Fe₄Ni₇Pt₃ (P4/mmm, no. 123) by v2-sregTM → N(E) within ~0.4 eV of E_F 0.948 states/eV per atom, spin polarization around the Fermi energy -52.15 %, maximum site-projected spin moment 2.769 μ_B
Al₄IrPt₂ (C2/m, no. 12) by r2SCAN+rVV10 → N(E) within ~0.4 eV of E_F 0.136 states/eV per atom
Hf6InAl (P4/mmm), Pb substituting for Al, 1 in 4 by optB88-vdW → N(E) within ~0.4 eV of E_F 0.877 states/eV per atom
ordered BaSi₀.₇₅Ge₂.₂₅ (Cm, no. 8) by DFT (PBEsol) → N(E) within ~0.4 eV of E_F 0.407 states/eV per atom
cubic CTi₂, La atom occupying a Ti lattice site (LaTi), substitution level 1/32 by r2SCAN-L → N(E) within ~0.4 eV of E_F 0.576 states/eV per atom
La3Pd3Ag3Al5Ga (P2), far pair by r2SCAN meta-GGA → N(E) within ~0.4 eV of E_F 0.608 states/eV per atom, binding energy E_b of the defect pair (negative for attraction) 0.030 eV
SrPdAuGa2 (Cmme), neutral Pd vacancy, 30-atom cell by DFT (PBEsol) → N(E) within ~0.4 eV of E_F 0.468 states/eV per atom
BaIn₅Pt (P4/mmm, no. 123), neutral Pt vacancy (VPt), supercell size: 28 atoms by r2SCAN+SOC → N(E) within ~0.4 eV of E_F 0.387 states/eV per atom
Mo₂NbReS₈ (Pmm2, no. 25), Se atom occupying a S lattice site (SeS) (next to 1 Mo and 2 Re), substitution level 1/16 by GFN1-xTB (tight binding) (remark: doubtful: it relaxed to a cell whose proportions differ from the given one's by over 8%) → N(E) within ~0.4 eV of E_F 0.493 states/eV per atom
Co₃Si₂Zr (P6/mmm, no. 191), Ga atom occupying a Si lattice site (GaSi), substitution level 1/12 by HISS → N(E) within ~0.4 eV of E_F 0.270 states/eV per atom
Bi6Sb4SeS (C2/m) by SOGGA → N(E) within ~0.4 eV of E_F 0.444 states/eV per atom
Pt₃S₂Se₂Te₂ (P3m1, no. 156), neutral S vacancy (VS) (site 1 of 2), supercell size: 36 atoms by r2SCAN meta-GGA → N(E) within ~0.4 eV of E_F 0.320 states/eV per atom
Cr₂FeO₈Sr (P3̄m1, no. 164), neutral O vacancy (VO) (1-fold site), supercell size: 36 atoms by r2SCAN meta-GGA (remark: doubtful: the run may have ended in a false, metastable or unconverged electronic or spin state) → N(E) within ~0.4 eV of E_F 0.277 states/eV per atom, spin polarization around the Fermi energy -41.31 %, net spin magnetization integrated over the cell 15.03 μ_B
Hf₂NTi₂ (Cmmm, no. 65) by WC → N(E) within ~0.4 eV of E_F 0.860 states/eV per atom
D019 Mg₃Y (P6₃/mmc, no. 194), neutral H interstitial (Hᵢ), supercell size: 24 atoms by v2-sregTM → N(E) within ~0.4 eV of E_F 0.685 states/eV per atom
AuBa₂Cu (Pmc2₁, no. 26) by HSE03 → N(E) within ~0.4 eV of E_F 0.587 states/eV per atom